DFT results

crystal, symmetry, case, functional, remark, result
A15 V3Pd, Pm-3n, "Nb substituting for Pd, 1 in 8", hybrid DFT (HSE06), -, DOS within ~0.4 eV of EF 0.726 states/eV per atom
Ti2Sn, P63/mmc, "magnesium on the tin site, 1 in 12", hybrid DFT (HSE06), -, DOS within ~0.4 eV of EF 0.483 states/eV per atom
Sr3ScIn12, P4/mmm, -, hybrid DFT (HSE06), -, DOS within ~0.4 eV of EF 0.443 states/eV per atom
Zr2Al, Cmcm, -, N12, -, DOS within ~0.4 eV of EF 0.948 states/eV per atom
Pt5S5Se4Te, P3m1, "neutral vacancy on the selenium sublattice (site 4 of 4), 45-atom cell", TM, -, DOS within ~0.4 eV of EF 0.284 states/eV per atom
TaMoSiC3, P3m1, "boron on the carbon site (next to 3 Mo and 1 Ta), 1 in 12", HSE12s, "doubtful: the average over energy may be far from the value at the Fermi level itself, and can even change the other way", DOS within ~0.4 eV of EF 0.322 states/eV per atom
MgFeIr2, P4/mmm, "Mn substituting for Fe, 1 in 8", DFT (PBEsol), -, DOS within ~0.4 eV of EF 0.838 states/eV per atom; net spin magnetic moment per cell 0.088 μB; largest local spin magnetic moment μ_spin 2.075 μB; spin polarization around the Fermi energy -0.15 %
Ni3Cu4, I4/mmm, -, DFT (PBEsol), -, DOS within ~0.4 eV of EF 0.973 states/eV per atom; spin polarization around the Fermi energy -23.49 %; largest local spin magnetic moment μ_spin 0.413 μB
Zr2Nb2C3, C2/m, -, hybrid DFT (HSE06), -, DOS within ~0.4 eV of EF 0.250 states/eV per atom
ScZrRuIr, F-43m, "tungsten on the scandium site, 1 in 8", AM05, -, DOS within ~0.4 eV of EF 0.621 states/eV per atom
La3NiAl3Ge2, P-62m, -, DFT (PBEsol), -, DOS within ~0.4 eV of EF 0.518 states/eV per atom
PdTe, R-3m, -, optB86b-vdW, -, DOS within ~0.4 eV of EF 0.514 states/eV per atom